Calculated properties

Crystal & Symmetry & Case & Theory & Remark & Result \\
\hline
niobium disilicide & P6$_{2}$22 & Ru$_{\mathrm{i}}$ & optB86b-vdW on r2SCAN geometries & not checked against measurements & dissolution energy of Ru, referenced to bulk Ru 2.43 eV \\
germanium & - & Au$_{\mathrm{Ge}}$, at the measured lattice, charge -2, spin 1/2, about Cs symmetry, nucleus: Ge with 4 Ge at 2.45 to 2.46 Å, 6.03 Å from the atom with the most spin, mean of 2 alike & r2SCAN on HSE06 geometries & sensitive to the k-mesh & integrated spin magnetization in the atom's Voronoi volume 0.036 electrons \\
Ga$_{2}$O$_{3}$ (amorphous) & - & Ga atom (bonded to 4 O; 3.86 Å from the defect) at interstitial H (charge -1; as H on metal; nearest metals Ga at 1.5 Å, Ga at 2.6 Å, Ga at 3.4 Å, Ga at 3.4 Å and Ga at 3.5 Å) & r2SCAN & such values missed their lab check; a learned potential made the glass; usually not the lowest form at this charge & ⁷¹Ga quadrupolar coupling constant C_Q 25.9 MHz; asymmetry parameter η of the electric field gradient tensor 0.17 \\
amorphous In-Zn oxide (In:Zn = 2:1) & - & In atom (bonded to 4 O and 1 H; to 5 O without the defect; 2.04 Å from the defect) at an O vacancy holding two H (charge +2; as one H on metal and a hydroxyl; the missing O was bonded to 1 In and 2 Zn; nearest metals Zn at 1.7 Å, In at 2.1 Å, Zn at 2.5 Å, In at 3.4 Å and In at 3.5 Å) & r2SCAN & such values missed their lab check, which had only other elements; a learned potential made the glass & ¹¹⁵In NMR quadrupolar coupling parameter C_Q 239 MHz; asymmetry parameter η of the electric field gradient tensor 0.59 \\
gallium nitride & - & Sc$_{\mathrm{Ga}}$–Cd$_{\mathrm{Ga}}$, charge 0, spin 1/2, about Cs symmetry, nucleus: Sc with 4 N at 2.04 to 2.07 Å, part of the defect, 5.2 Å from the atom with the most spin & PBEsol on HSE06 geometries & - & integrated spin magnetization in the atom's Voronoi volume 0.008 electrons \\
cubic yttrium oxide & Ia$\bar{3}$ & Va$_{\mathrm{Y}}$–Zn$_{\mathrm{Y}}$, ground-state configuration along the migration path & r2SCAN & the pair may not be bound; a rival form or path lies close; an unsure charge correction; not checked against measurements & relaxation volume (charge state -4, electron reservoir at the VBM) 12.6 Å^3; V$_{rel}$ (q = -4, E$_{F}$ = CBM) -4.8 Å^3 \\
a free-standing (001) film of 8 cation layers cut from tetragonal (P42/nmc) Hf0.5Zr0.5O2 & - & indexed on a 3.6 × 3.6 × 5.2 Å cell, Hf and Zr in alternate planes, with 2 H2O taken up on each face per 26 Å² cell & r2SCAN+rVV10 & not checked against measurements; it may have no barrier to the lower form; sensitive to the arrangement of H; only metastable & ECN of cation layer 7 from the higher-vacuum-level face 6.7; ECN of cation layer 8 from the higher-vacuum-level face 6.5 \\
baddeleyite (zirconia) & - & La$_{\mathrm{Zr}}$, μ$_{tot}$(q = 0) = 1 μB, μ$_{tot}$(q = -1) = 0 μB & DD-r2SCAN & the same atoms are lower as another defect; the host also self-traps holes; such values missed their lab check & vertical valence-band-to-defect transition energy, initial charge 0 2.76 eV \\